DFT results

low-density amorphous structure of InGaZnO4 at 5.24 grams per cubic centimetre, 24 In atoms, quenched structure 3, no defects
functional: r2SCAN
remark: not checked against measurements; a learned potential made the glass
standard deviation over atoms of the initial-state In 1s shift: 0.42 eV
lowest initial-state In 1s binding-energy shift (relative to their mean): -0.58 eV
highest initial-state In 1s binding-energy shift (relative to their mean): 1.12 eV